First-principles data

formula & symmetry & case & method & remark & result \\
\hline
Co$_6$Pd & C2/m, #12 & biaxially strained by -1% in the (100) plane & PET-OMat-S (machine-learned potential) & - & energy relative to the unstrained cell 1.717 meV/atom; mean in-plane stress, positive in tension -2.484 GPa \\
ordered GeSe$_{0.75}$Te$_{0.25}$ & Pm, #6 & biaxially strained by -3% in the (001) plane & rev-vdW-DF2 & - & energy relative to the unstrained cell 14.81 meV/atom; mean in-plane stress, positive in tension -3.346 GPa \\
rhombohedral BiFeO$_3$ & R3c, #161 & biaxially strained by +2.25% in the (0001) plane & r²SCAN & doubtful & energy relative to the unstrained cell 11.44 meV/atom \\
ordered ZnS$_{0.2}$Se$_{0.8}$ & R3m, #160 & biaxially strained by -0.5% in the (0001) plane & PET-MAD-S 1.6+D3(BJ) (machine-learned potential) & - & energy relative to the unstrained cell 0.479 meV/atom; mean in-plane stress, positive in tension -0.704 GPa \\
Zn$_7$SSe$_6$ & Imm2, #44 & uniaxial [100] strain of +1.2% & PBEsol & - & energy relative to the unstrained cell 0.687 meV/atom; uniaxial stress, positive in tension 0.943 GPa \\
AuTeI & P2$_1$/c, #14 & +3% equibiaxial strain in (010), other strain components zero & revPBE+D3(BJ) & doubtful: it includes the strain energy of another functional's geometry & energy relative to the unstrained cell 17.13 meV/atom \\
MoW3Se8 & - & sheet, +3% biaxial strain in its plane & Stillinger-Weber (force field) & - & energy relative to the unstrained cell 24.88 meV/atom; mean in-plane stress, positive in tension 3.991 N/m \\
GaSe & I4/mcm, #140 & uniaxial [110] strain of +2.4% & r²SCAN & - & energy relative to the unstrained cell 1.612 meV/atom; uniaxial stress, positive in tension 1.008 GPa \\
GeSi$_2$O$_6$ & C2, #5 & biaxially strained by -2.4% in the (001) plane & rigid-ion Morse (force field) & - & energy relative to the unstrained cell 3.875 meV/atom; mean in-plane stress, positive in tension -1.970 GPa \\
PtNiSi & F$\bar{4}$3m, #216 & +3% equibiaxial strain in (110), other strain components zero & SevenNet-0 (machine-learned potential) & - & energy relative to the unstrained cell 28.02 meV/atom; mean in-plane stress, positive in tension 9.741 GPa \\
Zr2GaBi & Amm2 & +4.5% shear strain between [001] and [010] & PET-MAD-S 1.6 (machine-learned potential) & - & energy relative to the unstrained cell 5.199 meV/atom; shear stress 1.609 GPa \\
Zr$_6$MnTe$_2$ & P$\bar{6}$2m, #189 & biaxially strained by +3% in the (10$\bar{1}$0) plane & PET-OMat-S (machine-learned potential) & - & energy relative to the unstrained cell 16.54 meV/atom; mean in-plane stress, positive in tension 3.942 GPa \\
Sc4AlN5 & Immm & +3% biaxial strain in the (001) plane & r²SCAN & - & energy relative to the unstrained cell 29.38 meV/atom; mean in-plane stress, positive in tension 13.87 GPa \\
ordered Sn$_{0.5}$Si$_{0.5}$O$_2$ & Cmmm, #65 & +3% equibiaxial strain in (001), other strain components zero & PBEsol & - & energy relative to the unstrained cell 25.21 meV/atom; mean in-plane stress, positive in tension 12.87 GPa \\
Ga$_2$Al$_2$PAs$_3$ & P$\bar{4}$m2, #115 & biaxially strained by +1% in the (001) plane & PET-OMAD-S (machine-learned potential) & - & energy relative to the unstrained cell 1.399 meV/atom; mean in-plane stress, positive in tension 0.999 GPa \\
HfTiNb$_2$C$_2$N$_2$ & P3m1, #156 & uniaxial [11$\bar{2}$0] strain of -1% & CHGNet 0.3.0 (machine-learned potential) & - & energy relative to the unstrained cell 0.702 meV/atom; uniaxial stress, positive in tension -1.932 GPa \\
galena (PbS) & - & +3.6% [001]/[110] shear strain & optB86b-vdW & - & energy relative to the unstrained cell 2.042 meV/atom; shear stress 0.692 GPa \\
In$_6$PAs$_5$ & Cm, #8 & biaxially strained by -4.5% in the (100) plane & r²SCAN & - & energy relative to the unstrained cell 31.83 meV/atom; mean in-plane stress, positive in tension -4.242 GPa \\
In3GaN4 & P3m1 & +3.6% biaxial strain in the (10-10) plane, other dimensions held & GFN1-xTB (tight binding) & - & energy relative to the unstrained cell 23.12 meV/atom; mean in-plane stress, positive in tension 5.897 GPa \\
VTaO$_4$ & Cmmm, #65 & biaxially strained by -1% in the (100) plane & PET-OMat-S (machine-learned potential) & - & energy relative to the unstrained cell 3.583 meV/atom; mean in-plane stress, positive in tension -5.128 GPa \\
bulk Janus 3R-MoSSe & - & uniaxial [11$\bar{2}$0] strain of +1% & MACE-MPA-0+D3(BJ) (machine-learned potential) & - & energy relative to the unstrained cell 1.279 meV/atom; uniaxial stress, positive in tension 2.189 GPa \\
PbBe2Ge2 & P4/nmm & +4.5% uniaxial strain along [100], other dimensions held & PET-OMAD-S (machine-learned potential) & - & energy relative to the unstrained cell 10.19 meV/atom; uniaxial stress, positive in tension 4.060 GPa \\
bridgmanite (MgSiO$_3$) & - & uniaxial [100] strain of +1.5% & rigid-ion Morse (force field) & - & energy relative to the unstrained cell 2.135 meV/atom; uniaxial stress, positive in tension 5.168 GPa \\
Ge2HfSiN4O2 & P1 & +2% uniaxial strain along [010], other dimensions held & PBE & doubtful & energy relative to the unstrained cell 2.993 meV/atom \\